Computed values

HISS gives SnZnGe2O6 [No. 146] a DOS within ~0.4 eV of E_F of 0.013 states/eV per atom.